Simulation summary

formula	space group	functional	result
Mg2ZrIn4	I4/mmm, No. 139	r2SCAN meta-GGA	ωp,mid/ωp,max (principal values) 0.99; flat-surface solar absorptance 39 %; luminous transmittance in daylight (10 nm film) 16 %; LSPR quality factor −ε′/ε″ (λ = 633 nm) 0.11; R(633 nm) 64 %; reflectance difference between polarizations at 633 nm 3 points
Pd3Zn4	Immm, No. 71	r2SCAN meta-GGA	ωp,mid/ωp,max (principal values) 0.78; flat-surface solar absorptance 29 %; luminous transmittance in daylight (10 nm film) 35 %; LSPR quality factor −ε′/ε″ (λ = 532 nm) 0.56; R(532 nm) 59 %; reflectance difference between polarizations at 532 nm 18 points
YZr4N4	I4/m, No. 87	r2SCAN meta-GGA	ωp,mid/ωp,max (principal values) 0.77; flat-surface solar absorptance 37 %; luminous transmittance in daylight (10 nm film) 29 %; LSPR quality factor −ε′/ε″ (λ = 633 nm) 0.45; R(633 nm) 63 %; reflectance difference between polarizations at 633 nm 4 points
Sc11Ni4Al9	Cmmm, No. 65	r2SCAN meta-GGA	ωp,mid/ωp,max (principal values) 0.49; flat-surface solar absorptance 43 %; luminous transmittance in daylight (10 nm film) 23 %; LSPR quality factor −ε′/ε″ (λ = 633 nm) 0.02; R(633 nm) 55 %; reflectance difference between polarizations at 633 nm 3 points
SrPtGe	P213	r2SCAN meta-GGA	ωp,mid/ωp,max (principal values) 1; flat-surface solar absorptance 50 %; luminous transmittance in daylight (10 nm film) 30 %; LSPR quality factor −ε′/ε″ (λ = 633 nm) 0.00; R(633 nm) 51 %; reflectance difference between polarizations at 633 nm 0 points
ZrNb3N4	Pm-3m, No. 221	r2SCAN meta-GGA	ωp,mid/ωp,max (principal values) 1; flat-surface solar absorptance 13 %; luminous transmittance in daylight (10 nm film) 44 %; LSPR quality factor −ε′/ε″ (λ = 633 nm) 3.51; R(633 nm) 89 %; reflectance difference between polarizations at 633 nm 0 points
Lu5Co2B6	R-3m, No. 166	r2SCAN meta-GGA	ωp,mid/ωp,max (principal values) 1; flat-surface solar absorptance 52 %; luminous transmittance in daylight (10 nm film) 21 %; LSPR quality factor −ε′/ε″ (λ = 633 nm) 0.00; R(633 nm) 43 %; reflectance difference between polarizations at 633 nm 2 points
Sc12Ni6Bi	Im-3, No. 204	r2SCAN meta-GGA	ωp,mid/ωp,max (principal values) 1; flat-surface solar absorptance 45 %; luminous transmittance in daylight (10 nm film) 23 %; LSPR quality factor −ε′/ε″ (λ = 633 nm) 0.00; R(633 nm) 51 %; reflectance difference between polarizations at 633 nm 0 points
Ba4Sn2Bi5	P2/m	r2SCAN+rVV10	ωp,mid/ωp,max (principal values) 0.92; flat-surface solar absorptance 48 %; luminous transmittance in daylight (200 nm film) 0.00 %; LSPR quality factor −ε′/ε″ (λ = 555 nm) 0.11; R(555 nm) 49 %; reflectance difference between polarizations at 555 nm 32 points
Mg9Ag11In4	Cmmm, No. 65	r2SCAN meta-GGA	ωp,mid/ωp,max (principal values) 0.87; flat-surface solar absorptance 21 %; luminous transmittance in daylight (10 nm film) 20 %; LSPR quality factor −ε′/ε″ (λ = 633 nm) 1.06; R(633 nm) 77 %; reflectance difference between polarizations at 633 nm 5 points
Nb6Fe7 mu phase	-	r2SCAN meta-GGA	ωp,mid/ωp,max (principal values) 1; flat-surface solar absorptance 36 %; luminous transmittance in daylight (10 nm film) 14.3 %; LSPR quality factor −ε′/ε″ (λ = 555 nm) 0.22; R(555 nm) 63 %; reflectance difference between polarizations at 555 nm 3 points
BaNi2Cu3	P6/mmm, No. 191	r2SCAN meta-GGA	ωp,mid/ωp,max (principal values) 0.93; flat-surface solar absorptance 41 %; luminous transmittance in daylight (200 nm film) 0.00 %; LSPR quality factor −ε′/ε″ (λ = 555 nm) 0.04; R(555 nm) 52 %; reflectance difference between polarizations at 555 nm 3 points